First-principles data

[r2SCAN] AuIn4AlSe8 [P-42m, no. 111]: heat of formation = -0.66 eV per atom
[vdW-DF-cx] NbWMoSi6 [Fmm2] (remark: doubtful: it includes the strain energy of another functional's geometry): heat of formation = -0.47 eV per atom